* amorphous In-Ga-Zn oxide (In:Ga:Zn = 4:2:3), Zn atom (bonded to 5 O; 2.75 Å from the defect) at interstitial H (charge -1; as a hydroxyl; nearest metals Ga at 2.4 Å, Zn at 2.6 Å, Zn at 2.8 Å, In at 2.9 Å and Ga at 3.0 Å): LAK on r2SCAN geometries (remark: such values missed their lab check; a learned potential made the glass; metals trap two of the electrons, and in HSE06 such forms are almost never as stable as charge +1) ⁶⁷Zn quadrupolar coupling constant C_Q 15.1 MHz
* low-density a-InGaZnO4 model with ρ = 5.53 g·cm⁻³, Zn atom (bonded to 4 O at 1.92 to 2.10 Å), quenched sample no. 4, free of defects: r2SCAN with semicore states (remark: such values missed their lab check; a learned potential made the glass; the sign means little, as η is near 1) ⁶⁷Zn quadrupolar coupling constant C_Q 22.4 MHz